Calculated properties

Crystal, Space group, Method, Magnetisation [T], Spin polarisation at Fermi level [%]
orthorhombic intermetallic La2YRh, "Cmcm, orthorhombic", DFT-r2SCAN, 0.046, -10
Ba2Co4O7Cl, P-1, r2SCAN+U, 0.27, -100